orthorhombic Ga<sub>3</sub>Cu<sub>4</sub>Sc<sub>2</sub> in Cmce, no. 64 was studied in r²SCAN, where its reflectance (450 nm) equals 44 %, its reflectance (550 nm) equals 53 %, its reflectance (633 nm) equals 63 % and its reflectance (650 nm) equals 64 %.
orthorhombic AlCu<sub>2</sub>Ba<sub>2</sub> in Immm, no. 71 was studied in r²SCAN, where its reflectance (450 nm) equals 47 %, its reflectance (550 nm) equals 58 %, its reflectance (633 nm) equals 58 % and its reflectance (650 nm) equals 58 %.
Within r²SCAN+rVV10, hexagonal Au<sub>2</sub>Sr<sub>2</sub>SbAs in P-6m2, no. 187 is found to have a reflectance (450 nm) of 46 %, a reflectance (550 nm) of 50 %, a reflectance (633 nm) of 47 % and a reflectance (650 nm) of 46 %.
AuGaGe in P63mc was studied in r²SCAN, where its reflectance (450 nm) equals 59 %, its reflectance (550 nm) equals 51 %, its reflectance (633 nm) equals 44 % and its reflectance (650 nm) equals 44 %.